a hydrogen-like model (on r²SCAN's band mass) gives the Al interstitial (Al_i) in LuGG garnet (remark: a hydrogen-like estimate) a defect's donor level, below the conduction-band bottom of 0.03 eV. r²SCAN, against HSE06's band edges gives Rh incorporated on the Ge sublattice (RhGe) in In4GeS4 (#205) a defect's donor level, below the conduction-band bottom of 0.98 eV and a defect's deepest level, from the nearer band edge of 0.98 eV. r²SCAN+rVV10, against HSE06's band edges gives Fe on V's site in V2O5 (C2/m) a defect's donor level, below the conduction-band bottom of 2.11 eV, a defect's acceptor level, above the valence-band top of 2.08 eV and a defect's deepest level, from the nearer band edge of 1.05 eV. a hydrogen-like model (on r²SCAN+rVV10's band mass) predicts that interstitial As in In5SnSb3Te (P1) (remark: a hydrogen-like estimate) has a defect's donor level, below the conduction-band bottom of 0.00 eV and a defect's deepest level, from the nearer band edge of 0.00 eV.